DFT results

NaLaFeO4 (space group P4/nmm) / r2SCAN+U+rVV10 (remark: the magnetic order is undecided) / net spin moment 0.57 Bohr magnetons per atom
Dy2NiB6 (space group P4/mbm) / PBE (remark: 4f moments left out) / net spin moment 0.00 Bohr magnetons per atom
Mn3SnB (space group Pm-3m) / r²SCAN / net spin moment 2.05 Bohr magnetons per atom
BaTiF6 (space group R-3m) / HSE06 / net spin moment 0.00 Bohr magnetons per atom